Simulation summary

rev-vdW-DF2 gives trigonal Ge2SbGaTe5 (space group P3m1) (biaxially strained by +1.6% in the (0001) plane) (remark: doubtful) a DOS near EF (about ±0.2 eV) of 0.255 states/eV per atom.
MACE-MPA-0 (machine-learned potential) gives cubic KNaVF6 (space group F-43m) an atomic volume of 16.8 Å3/atom.
DFT (LDA) gives rhombohedral Cd2Zn3S5 (space group R3m) an atomic volume of 20.8 Å3/atom.
WC gives tetragonal LuPt2Si2 (space group I4/mmm) a DOS near EF (about ±0.2 eV) of 0.569 states/eV per atom.
SevenNet-0 (machine-learned potential) predicts that cubic La2CuHfS6 (space group Fm-3m) has an atomic volume of 21.9 Å3/atom.
LDA+SOC gives monoclinic GaAlSb2 (space group C2/m) a calculated energy band gap of 0.00 eV.
DFT-PBEsol predicts that monoclinic Sc3GaN4 (space group C2/m) (remark: doubtful) has an orientationally averaged electronic relative permittivity εr,∞ of 10.13.
DFT (r2SCAN) predicts that rhombohedral AuCu3V4O12 (space group R-3) has a maximum spin magnetic moment on a single atom of 0.850 μ_B.
SevenNet-l3i5 (machine-learned potential) predicts that monoclinic CaMnTe2 (space group C2/m) has a formation enthalpy of -0.82 eV per atom.
DFT-PBEsol predicts that rhombohedral CoPd (space group R-3m) has a DOS near EF (about ±0.2 eV) of 1.103 states/eV per atom, an average vF of 3.505 10⁵ m/s, a DOS spin polarization near EF of -74.79 % and a maximum spin magnetic moment on a single atom of 1.888 μ_B. Measurements on CoPd (phase not stated) find an ordered moment of 2 μB (for Co, neutron diffraction).
DFT-PBE gives 4H-SiC (-3.6% (0001) biaxial strain, out-of-plane dimension fixed) an average electron effective mass of 0.35 m_e. When unstrained SiC (4H, P63mc) is measured, the electron mass is 0.4 m_e (per valley with 3 valleys, used for Richardson constant on (0001)).
DFT-PBEsol gives cubic BaTiO3 (relaxed from Pmmm) a formation enthalpy of -3.22 eV per atom. As measured, BaTiO3 (tetragonal, P4mm) has a formation enthalpy of -3.402 eV/atom.
AM05 predicts that perovskite-type RbNbO3 (space group Amm2) (ε = +2.4% along [001], all other strain components zero) has a calculated lowest direct band-gap energy E_dir of 3.135 eV.
DFT-PBEsol predicts that monoclinic Fe3CoNi2 (space group C2/m) ([001] axis strained uniaxially by +1%) has a magnetization M of 1.78 μB/atom.
MACE-MPA-0 (machine-learned potential) predicts that monoclinic PdIr3SiGe3 (space group Pm) has a formation enthalpy of -0.45 eV per atom.
PET-OMAD-S (machine-learned potential) gives orthorhombic W2GeSi3 (space group Cmmm) an atomic volume of 13.8 Å3/atom.